Simulation summary

Q: What does r²SCAN+rVV10 give for the (010) surface of Y5GaS9 (P-1) (ending in Y over Ga, from the bulk band edges)?
A: The E_vac − E_CBM is 2.63 eV.

Q: What does r2SCAN meta-GGA give for a (0001)-oriented Al₅C₃N surface (P6₃/mmc) (terminated by AlN over Al, from the bulk band edges)?
A: The E_vac − E_CBM is 2.92 eV.

Task: estimate the r2SCAN meta-GGA result for the (111) surface of AgO (P21/c) (ending in O over 2 Ag, from the bulk band edges).
Answer: E_vac − E_CBM 5.79 eV

Task: estimate the r²SCAN+rVV10 result for the (100) surface of cotunnite (PbCl2) (Pnma) (ending in Cl over Cl and Pb, from the bulk band edges).
Answer: E_vac − E_CBM 3.48 eV

Q: What does r2SCAN meta-GGA give for a (100)-oriented YWB₄ surface (Pbam) (terminated by B (out of YWB) over B, YW (out of YWB), B, B, B, B, YWB, B, B, YWB and B, from the bulk band edges)?
A: The E_vac − E_CBM is 4.13 eV.

Q: What does r²SCAN+rVV10 give for a (110)-oriented Bi₃InS₆ surface (Cmc2₁) (terminated by S over Bi, from the bulk band edges)?
A: The E_vac − E_CBM is 4.43 eV.

Task: estimate the HSE06 hybrid DFT result for the (120) surface of Ba(OH)2·H2O (Pmc21) (ending in H over half a plane of O2H2, half a plane of O2H2, O, Ba, H and H, from the bulk band edges).
Answer: E_vac − E_CBM 0.31 eV

Q: What does HSE06 hybrid DFT give for a (101)-oriented CuCdF₄ surface (I4/mcm) (terminated by F over Cd, from the bulk band edges)?
A: The E_vac − E_CBM is 3.38 eV.

Task: estimate the r2SCAN meta-GGA result for a (100)-oriented GaCrNbO₆ surface (P4₂nm) (terminated by 3 O over GaCrNb, from the bulk band edges).
Answer: E_vac − E_CBM 6.71 eV

Task: estimate the r2SCAN meta-GGA result for a (110)-oriented LaSi₂P₆ surface (Cmc2₁) (terminated by 2 P over LaSiP, from the bulk band edges).
Answer: E_vac − E_CBM 4.16 eV

Q: What does r2SCAN meta-GGA give for a (101̄0)-oriented LiSrP surface (P6₃/mmc) (terminated by Li (out of LiP) over P (out of LiP) and 2 Sr, from the bulk band edges)?
A: The E_vac − E_CBM is 1.37 eV.

Q: What does HSE06 hybrid DFT give for the (001) surface of LaTaON2 (Fmmm) (ending in LaN over TaON, from the bulk band edges)?
A: The E_vac − E_CBM is 1.47 eV.